First-principles data

1. AuGdO3 [#62]: r²SCAN mean atomic volume 13.6 Å³/atom